orthorhombic (ClF4)(BF4) in Amm2; HSE06; calculated band gap: 4.35 eV
rhombohedral LaBi2Te4I in R3m; optB86b-vdW; volume: 37.7 Å³/atom